DFT results

According to hybrid DFT (HSE06), RbPaS₃ (space group Pm-3m) has a net moment of 0.00 μB per atom.

According to r2SCAN+U, CsFe3F10 (space group P4/mmm) has a net moment of 0.00 μB per atom.